Simulation summary

HSE12s gives a (11-20)-oriented rhombohedral SrMgNiGa surface [R3m, No. 160] (8.5 Å film) a theoretical energy gap of 0.0 eV.